Relaxed structures from a DFT study of interstitial Ru at the 30° Shockley partial in Si (Fd-3m)

They can include metastable forms and reference structures, such as a clean host or a free molecule. Learned potentials proposed many of the starting structures, and made any amorphous part.

The defect in the dipole's cell (RuSi576, charge -2, net moment 0.6 μB), relaxed in r2SCAN:
577
Lattice="20.5541 -18.8822 0.9265 19.5229 18.8822 -0.7957 0 0 15.3992" pbc="T T T"
Si 11.986 9.036 -0.32
Si 27.569 9.816 -0.254
Si 16.496 5.89 -0.153
Si 25.385 6.665 -0.159
Si 25.362 9.015 -0.176
Si 14.228 9.814 -0.211
Si 14.251 12.182 -0.195
Si 16.549 3.534 -0.082
Si 23.231 3.527 -0.055
Si 23.173 5.88 -0.117
Si 18.721 6.67 -0.122
Si 18.701 9.027 -0.142
Si 20.926 9.808 -0.134
Si 20.934 12.165 -0.11
Si 23.155 12.949 -0.131
Si 16.492 12.962 -0.125
Si 16.547 15.324 -0.055
Si 23.191 15.306 -0.067
Si 21.02 2.74 -0.038
Si 18.792 16.112 -0.026
Si 12.381 -0.413 0.149
Si 18.915 -0.399 0.09
Si 14.552 0.39 0.078
Si 21.12 0.386 0.075
Si 27.9 0.401 0.083
Si 19.048 -2.752 0.19
Si 12.425 -2.78 0.275
Si 25.758 -2.75 0.264
Si 28.093 -6.645 0.406
Si 10.287 -6.036 0.442
Si 10.285 -3.727 0.442
Si 30.294 -3.364 0.44
Si 30.833 -0.576 0.366
Si 30.324 -5.795 0.516
Si 8.048 -6.733 0.561
Si 5.876 -2.774 0.674
Si 32.644 -2.746 0.724
Si 5.953 -0.393 0.849
Si 3.788 0.409 0.937
Si 33.097 -0.42 1.029
Si 39.53 -0.401 1.07
Si 37.332 0.403 1.115
Si 4.066 2.764 1.161
Si 6.334 3.53 1.244
Si 6.378 5.896 1.321
Si 33.089 3.587 1.432
Si 33.13 5.929 1.473
Si 8.627 6.653 1.518
Si 28.709 6.697 1.622
Si 28.691 9.039 1.64
Si 10.871 9.85 1.578
Si 9.188 -0.624 1.721
Si 30.977 2.584 1.748
Si 10.951 2.695 1.681
Si 13.132 5.883 1.679
Si 15.351 9.034 1.728
Si 13.174 3.52 1.764
Si 26.564 3.529 1.815
Si 19.84 5.882 1.812
Si 26.509 5.884 1.753
Si 15.364 6.671 1.755
Si 22.058 6.663 1.806
Si 22.035 9.016 1.788
Si 17.584 9.814 1.778
Si 24.252 9.797 1.756
Si 24.252 12.147 1.776
Si 17.599 12.175 1.802
Si 19.831 12.956 1.823
Si 17.678 2.744 1.865
Si 24.359 2.741 1.868
Si 19.896 3.527 1.874
Si 19.881 15.314 1.891
Si 22.109 16.107 1.88
Si 15.599 -0.401 2.049
Si 22.269 -0.401 1.993
Si 11.248 0.369 2.045
Si 17.804 0.391 2.013
Si 24.474 0.386 1.964
Si 17.964 -16.108 2.088
Si 20.19 -15.318 2.074
Si 20.178 -3.537 2.122
Si 15.727 -2.755 2.138
Si 22.394 -2.753 2.129
Si 29.047 -0.275 2.139
Si 20.241 -12.961 2.152
Si 15.818 -12.163 2.203
Si 22.47 -12.178 2.169
Si 15.822 -9.814 2.233
Si 22.488 -9.819 2.201
Si 18.037 -9.027 2.197
Si 24.719 -9.039 2.249
Si 18.016 -6.675 2.187
Si 24.71 -6.678 2.229
Si 13.571 -5.909 2.25
Si 20.233 -5.891 2.178
Si 13.529 -3.556 2.2
Si 26.895 -3.524 2.233
Si 26.939 -5.886 2.305
Si 9.17 -2.884 2.333
Si 29.103 -2.658 2.335
Si 29.198 -9.846 2.402
Si 11.386 -9.069 2.353
Si 11.375 -6.731 2.376
Ru 31.318 0.368 2.437
Si 31.438 -6.65 2.463
Si 6.942 -5.96 2.504
Si 6.962 -3.62 2.548
Si 33.685 -5.894 2.642
Si 33.724 -3.525 2.701
Si 7.257 0.365 2.698
Si 35.981 -2.747 2.794
Si 2.716 -0.406 2.854
Si 0.526 0.401 2.901
Si 36.143 -0.377 3.002
Si 33.96 0.517 3.098
Si 7.48 2.706 3.152
Si 34.211 2.846 3.318
Si 32.022 6.707 3.418
Si 9.751 3.436 3.538
Si 29.827 3.651 3.538
Si 9.753 5.828 3.476
Si 29.794 5.973 3.544
Si 11.987 9.036 3.53
Si 11.987 6.655 3.577
Si 14.225 9.823 3.64
Si 27.584 9.802 3.59
Si 14.317 2.736 3.729
Si 16.491 5.885 3.696
Si 23.182 5.88 3.729
Si 18.718 6.667 3.727
Si 25.395 6.669 3.682
Si 18.701 9.025 3.705
Si 25.368 9.019 3.669
Si 20.927 9.808 3.714
Si 14.242 12.194 3.655
Si 20.941 12.166 3.736
Si 16.484 12.97 3.723
Si 23.165 12.95 3.715
Si 21.027 2.741 3.808
Si 27.664 2.776 3.758
Si 16.542 3.527 3.769
Si 23.237 3.526 3.787
Si 16.532 15.333 3.79
Si 23.213 15.308 3.776
Si 18.776 16.113 3.825
Si 18.954 -0.397 3.93
Si 25.525 -0.399 3.93
Si 21.158 0.388 3.914
Si 27.689 0.418 3.925
Si 21.275 -16.114 3.992
Si 16.899 -15.285 4.042
Si 23.518 -15.322 4.02
Si 19.056 -2.751 4.037
Si 14.443 0.387 3.957
Si 23.576 -12.962 4.097
Si 16.925 -12.938 4.112
Si 19.142 -12.16 4.086
Si 19.15 -9.807 4.119
Si 21.372 -9.029 4.124
Si 21.352 -6.674 4.111
Si 16.903 -5.894 4.114
Si 23.576 -5.896 4.138
Si 16.849 -3.541 4.062
Si 23.52 -3.54 4.078
Si 12.418 -2.776 4.13
Si 25.736 -2.746 4.117
Si 12.231 -0.43 4.053
Si 25.819 -12.188 4.164
Si 12.506 -9.843 4.247
Si 25.842 -9.821 4.187
Si 14.711 -9.033 4.168
Si 14.693 -6.684 4.163
Si 28.081 -9.038 4.301
Si 28.085 -6.66 4.256
Si 10.245 -5.917 4.297
Si 10.227 -3.556 4.304
Si 30.315 -3.453 4.287
Si 8.047 -6.732 4.41
Si 30.32 -5.837 4.356
Si 5.918 -2.795 4.515
Si 32.593 -2.715 4.616
Si 6.134 -0.432 4.636
Si 3.926 0.39 4.739
Si 30.769 0.655 4.816
Si 39.457 -0.398 4.924
Si 32.838 -0.372 4.969
Si 37.251 0.406 4.965
Si 4.086 2.755 5
Si 6.349 3.519 5.078
Si 6.387 5.888 5.162
Si 33.108 3.632 5.267
Si 33.126 5.963 5.331
Si 30.904 2.887 5.445
Si 8.632 6.649 5.364
Si 10.871 9.847 5.43
Si 10.925 2.68 5.546
Si 13.124 5.872 5.531
Si 28.703 6.704 5.506
Si 28.689 9.043 5.508
Si 13.16 3.504 5.618
Si 26.498 5.902 5.612
Si 15.359 6.664 5.604
Si 15.35 9.029 5.573
Si 22.036 9.014 5.635
Si 17.584 9.811 5.624
Si 24.252 9.795 5.603
Si 24.249 12.143 5.628
Si 17.602 12.173 5.642
Si 17.683 2.744 5.711
Si 24.344 2.745 5.726
Si 19.899 3.527 5.721
Si 26.54 3.553 5.667
Si 19.843 5.882 5.658
Si 22.061 6.662 5.651
Si 19.835 12.955 5.666
Si 19.888 15.314 5.729
Si 22.118 16.107 5.717
Si 28.904 -0.353 5.81
Si 17.827 0.392 5.835
Si 17.95 -16.112 5.948
Si 20.18 -15.319 5.932
Si 15.631 -0.402 5.856
Si 22.246 -0.4 5.871
Si 24.442 0.39 5.853
Si 20.234 -12.96 6.003
Si 22.464 -12.175 6.022
Si 18.038 -9.024 6.049
Si 18.014 -6.672 6.042
Si 20.231 -5.891 6.031
Si 13.535 -3.558 6.048
Si 20.173 -3.536 5.977
Si 15.731 -2.755 5.979
Si 22.387 -2.753 5.984
Si 11.099 0.349 5.994
Si 15.819 -12.151 6.052
Si 15.821 -9.804 6.085
Si 22.486 -9.815 6.052
Si 24.719 -9.035 6.101
Si 24.709 -6.673 6.079
Si 13.576 -5.911 6.092
Si 26.904 -3.516 6.074
Si 29.133 -2.69 6.149
Si 11.386 -9.072 6.177
Si 11.379 -6.735 6.177
Si 26.941 -5.881 6.153
Si 29.199 -9.85 6.251
Si 31.436 -6.653 6.318
Si 9.146 -2.875 6.31
Si 6.938 -5.965 6.357
Si 6.946 -3.627 6.425
Si 33.68 -5.884 6.498
Si 33.71 -3.512 6.561
Si 2.766 -0.404 6.641
Si 7.101 0.393 6.647
Si 35.976 -2.753 6.65
Si 0.567 0.4 6.692
Si 36.121 -0.386 6.885
Si 9.15 -0.622 6.963
Si 33.906 0.44 6.97
Si 7.453 2.723 7.021
Si 34.148 2.794 7.16
Si 9.746 5.832 7.33
Si 32.02 6.727 7.281
Si 9.736 3.444 7.393
Si 29.832 3.58 7.427
Si 29.815 5.929 7.415
Si 11.984 6.653 7.428
Si 11.988 9.032 7.379
Si 27.569 9.816 7.441
Si 16.498 5.887 7.543
Si 25.381 6.675 7.538
Si 25.36 9.022 7.523
Si 14.228 9.816 7.485
Si 14.25 12.185 7.497
Si 14.331 2.736 7.576
Si 27.648 2.775 7.594
Si 16.551 3.531 7.616
Si 23.226 3.529 7.642
Si 23.172 5.882 7.582
Si 18.724 6.668 7.575
Si 18.704 9.025 7.553
Si 20.929 9.805 7.563
Si 20.938 12.162 7.585
Si 23.158 12.947 7.565
Si 16.494 12.959 7.567
Si 16.548 15.319 7.631
Si 23.195 15.303 7.627
Si 27.8 0.426 7.726
Si 21.017 2.742 7.662
Si 18.794 16.109 7.667
Si 21.29 -16.116 7.832
Si 12.384 -0.413 7.849
Si 18.915 -0.398 7.792
Si 25.602 -0.393 7.772
Si 14.555 0.39 7.778
Si 21.119 0.388 7.777
Si 16.855 -15.315 7.892
Si 23.531 -15.325 7.859
Si 23.582 -12.965 7.94
Si 19.128 -12.174 7.937
Si 16.839 -3.537 7.914
Si 23.526 -3.536 7.925
Si 19.045 -2.75 7.889
Si 16.905 -12.957 7.962
Si 25.825 -12.194 8.008
Si 19.144 -9.816 7.969
Si 25.845 -9.824 8.035
Si 14.706 -9.031 8.021
Si 21.369 -9.033 7.975
Si 14.683 -6.682 8.017
Si 21.353 -6.676 7.961
Si 16.894 -5.891 7.966
Si 23.578 -5.894 7.989
Si 12.425 -2.78 7.974
Si 25.75 -2.744 7.965
Si 12.49 -9.812 8.104
Si 28.082 -6.658 8.106
Si 10.288 -6.037 8.141
Si 10.286 -3.728 8.141
Si 30.312 -3.438 8.149
Si 28.082 -9.038 8.15
Si 30.316 -5.829 8.207
Si 8.049 -6.733 8.259
Si 5.88 -2.778 8.37
Si 32.587 -2.706 8.496
Si 5.959 -0.396 8.537
Si 3.797 0.409 8.619
Si 39.543 -0.404 8.74
Si 37.348 0.401 8.775
Si 32.8 -0.358 8.919
Si 4.07 2.763 8.858
Si 6.337 3.53 8.943
Si 6.38 5.895 9.02
Si 33.109 3.612 9.135
Si 33.129 5.951 9.182
Si 8.628 6.651 9.217
Si 28.693 6.728 9.337
Si 28.683 9.062 9.349
Si 10.873 9.846 9.277
Si 9.187 -0.625 9.42
Si 10.951 2.694 9.38
Si 30.899 2.886 9.38
Si 13.133 5.882 9.379
Si 15.355 9.027 9.42
Si 13.174 3.519 9.464
Si 26.542 3.552 9.521
Si 19.841 5.883 9.512
Si 26.498 5.903 9.456
Si 15.366 6.667 9.451
Si 22.06 6.663 9.508
Si 22.036 9.017 9.489
Si 17.587 9.81 9.473
Si 24.252 9.799 9.458
Si 24.252 12.148 9.477
Si 17.605 12.169 9.493
Si 19.836 12.952 9.517
Si 17.679 2.744 9.567
Si 24.345 2.747 9.573
Si 19.897 3.527 9.577
Si 19.889 15.309 9.581
Si 22.116 16.105 9.573
Si 22.263 -0.399 9.701
Si 28.815 -0.363 9.712
Si 11.247 0.368 9.744
Si 17.806 0.392 9.716
Si 24.466 0.393 9.68
Si 17.962 -16.115 9.784
Si 20.189 -15.32 9.771
Si 20.239 -12.962 9.849
Si 20.173 -3.536 9.821
Si 15.727 -2.753 9.839
Si 22.386 -2.752 9.827
Si 15.601 -0.4 9.751
Si 15.819 -12.156 9.905
Si 22.47 -12.179 9.868
Si 15.821 -9.808 9.934
Si 22.487 -9.819 9.901
Si 18.037 -9.026 9.897
Si 24.719 -9.039 9.949
Si 18.015 -6.674 9.888
Si 24.707 -6.677 9.929
Si 20.231 -5.89 9.878
Si 13.529 -3.552 9.901
Si 26.895 -3.522 9.928
Si 13.571 -5.905 9.951
Si 26.937 -5.885 10.006
Si 9.17 -2.885 10.032
Si 29.119 -2.694 10.014
Si 30.891 0.621 9.959
Si 29.199 -9.849 10.102
Si 11.385 -9.062 10.059
Si 11.375 -6.725 10.08
Si 31.442 -6.654 10.162
Si 6.944 -5.964 10.206
Si 6.962 -3.623 10.248
Si 33.693 -5.901 10.34
Si 33.735 -3.535 10.401
Si 7.253 0.364 10.396
Si 36.007 -2.771 10.492
Si 2.738 -0.408 10.536
Si 0.557 0.401 10.57
Si 36.292 -0.415 10.694
Si 34.126 0.389 10.754
Si 7.48 2.705 10.852
Si 34.199 2.765 11.002
Si 32.027 6.713 11.132
Si 9.751 3.434 11.237
Si 9.753 5.826 11.176
Si 11.987 9.036 11.231
Si 29.797 3.709 11.285
Si 29.788 6.018 11.266
Si 11.986 6.654 11.277
Si 14.231 9.806 11.332
Si 27.582 9.803 11.307
Si 14.255 12.17 11.342
Si 14.317 2.736 11.43
Si 27.652 2.774 11.443
Si 16.491 5.885 11.396
Si 23.182 5.881 11.435
Si 18.718 6.668 11.428
Si 25.393 6.673 11.393
Si 18.701 9.026 11.406
Si 25.366 9.023 11.376
Si 20.927 9.808 11.415
Si 20.94 12.166 11.437
Si 16.495 12.951 11.42
Si 23.164 12.951 11.417
Si 21.028 2.742 11.514
Si 16.542 3.527 11.47
Si 23.238 3.526 11.498
Si 16.556 15.31 11.485
Si 23.212 15.309 11.477
Si 18.796 16.106 11.518
Si 18.957 -0.395 11.635
Si 25.542 -0.389 11.645
Si 21.162 0.389 11.625
Si 27.719 0.416 11.629
Si 21.283 -16.114 11.685
Si 16.884 -15.313 11.735
Si 23.523 -15.32 11.716
Si 19.056 -2.749 11.739
Si 14.442 0.387 11.657
Si 16.917 -12.957 11.81
Si 23.579 -12.961 11.795
Si 19.137 -12.172 11.784
Si 19.146 -9.815 11.818
Si 21.37 -9.033 11.823
Si 21.351 -6.676 11.811
Si 16.903 -5.892 11.814
Si 23.575 -5.895 11.839
Si 16.849 -3.54 11.763
Si 23.515 -3.538 11.771
Si 12.417 -2.775 11.832
Si 25.729 -2.74 11.81
Si 12.229 -0.429 11.754
Si 25.821 -12.186 11.862
Si 25.845 -9.819 11.886
Si 14.712 -9.029 11.87
Si 14.693 -6.681 11.864
Si 12.508 -9.836 11.952
Si 28.084 -9.035 12
Si 28.089 -6.656 11.955
Si 10.243 -5.914 12
Si 10.225 -3.553 12.006
Si 30.329 -3.445 11.994
Si 8.046 -6.731 12.119
Si 30.327 -5.833 12.053
Si 5.917 -2.795 12.215
Si 32.625 -2.736 12.325
Si 6.129 -0.431 12.337
Si 3.92 0.391 12.441
Si 30.959 0.604 12.417
Si 39.546 -0.41 12.609
Si 37.377 0.402 12.64
Si 33.021 -0.407 12.657
Si 4.085 2.755 12.699
Si 6.349 3.52 12.777
Si 6.387 5.889 12.862
Si 33.136 3.6 12.96
Si 33.14 5.94 13.03
Si 30.936 2.846 13.117
Si 8.632 6.651 13.063
Si 10.87 9.855 13.13
Si 10.923 2.68 13.246
Si 13.123 5.872 13.232
Si 28.712 6.688 13.246
Si 28.693 9.033 13.225
Si 13.158 3.504 13.318
Si 26.505 5.891 13.316
Si 15.358 6.664 13.305
Si 15.35 9.027 13.275
Si 22.033 9.016 13.338
Si 17.584 9.81 13.327
Si 24.25 9.796 13.308
Si 24.247 12.145 13.332
Si 17.603 12.17 13.349
Si 17.682 2.745 13.413
Si 24.357 2.742 13.433
Si 19.898 3.528 13.424
Si 26.558 3.54 13.38
Si 19.841 5.883 13.36
Si 22.059 6.663 13.355
Si 19.835 12.955 13.369
Si 19.889 15.313 13.434
Si 22.119 16.109 13.421
Si 29.052 -0.349 13.512
Si 17.825 0.393 13.536
Si 17.968 -16.112 13.639
Si 20.192 -15.314 13.626
Si 15.63 -0.402 13.555
Si 22.265 -0.4 13.579
Si 24.471 0.388 13.574
Si 20.241 -12.958 13.701
Si 22.469 -12.173 13.72
Si 18.039 -9.026 13.749
Si 18.015 -6.673 13.741
Si 20.232 -5.891 13.731
Si 13.535 -3.558 13.749
Si 20.176 -3.536 13.676
Si 15.732 -2.755 13.68
Si 22.391 -2.754 13.684
Si 11.095 0.349 13.694
Si 15.825 -12.157 13.75
Si 15.823 -9.808 13.784
Si 22.488 -9.814 13.751
Si 24.72 -9.034 13.8
Si 24.712 -6.672 13.778
Si 13.575 -5.911 13.793
Si 26.892 -3.517 13.754
Si 29.114 -2.698 13.834
Si 11.386 -9.071 13.881
Si 11.378 -6.734 13.879
Si 26.943 -5.88 13.851
Si 29.2 -9.848 13.951
Si 31.436 -6.641 14.025
Si 9.143 -2.872 14.011
Si 6.934 -5.96 14.062
Si 6.942 -3.623 14.129
Si 33.699 -5.924 14.184
Si 33.757 -3.57 14.228
Si 36.012 -2.767 14.339
Si 2.769 -0.403 14.356
Si 0.573 0.4 14.415
Si 7.093 0.393 14.351
Si 36.289 -0.408 14.538
Si 34.136 0.427 14.563
Si 9.145 -0.619 14.665
Si 7.45 2.724 14.722
Si 34.184 2.786 14.868
Si 9.745 5.833 15.03
Si 32.027 6.708 14.977
Si 9.735 3.445 15.093
Si 29.851 5.838 15.126
Si 11.983 6.655 15.128
Si 29.919 3.451 15.194
Si 14.329 2.737 15.276
Si 27.694 2.745 15.293
Si 21.291 -16.114 15.533
Si 25.668 -0.398 15.482
Si 16.876 -15.31 15.586
Si 23.532 -15.324 15.559
Si 23.584 -12.963 15.64
Si 19.137 -12.17 15.636
Si 16.841 -3.539 15.614
Si 23.533 -3.534 15.624
Si 16.916 -12.955 15.661
Si 25.827 -12.19 15.707
Si 19.149 -9.814 15.669
Si 25.848 -9.82 15.734
Si 14.706 -9.037 15.72
Si 21.372 -9.031 15.674
Si 14.683 -6.687 15.715
Si 21.357 -6.674 15.661
Si 16.893 -5.893 15.665
Si 23.582 -5.892 15.689
Si 12.491 -9.826 15.799
Si 28.086 -9.028 15.848
